crystal & symmetry & theory & result \\
\hline
Ba2O7Ta2 & Imma, #74 & DFT-PBEsol & calculated direct gap Eg,dir 3.226 eV \\
BrILu2S2 & Pmm2, #25 & HSE06+D3(BJ) & calculated direct gap Eg,dir 3.395 eV; orientationally averaged effective hole mass (harmonic average) 0.491 m_e; polycrystalline shear modulus in the Voigt-Reuss-Hill approximation 20.30 GPa; VRH Young's modulus 49.19 GPa; isotropic Poisson ratio (VRH) 0.212 \\